Simulation summary

MnTi2PbO6 (R3) / DFT-PBEsol / density: 6.557 g/cm³ / mean distance to the nearest neighbour: 1.965 Å / lattice constant a: 5.375 Å / lattice constant c: 13.78 Å / mean distance from the Pb site to its 6 nearest neighbours: 2.534 Å
TiSiC2 (P3m1) / PET-OMat-S (machine-learned potential) / volume: 12 Å³ per atom
Cd4SSe3 (Pm-3m, #221), same cell size and shape as Sn4Se3S / LAK / computed band gap: 0.3 eV
CdMg2O4Zn (P3m1, #156), biaxial ε∥ = +2%, (11-20) plane / WC / volume: 13 Å³ per atom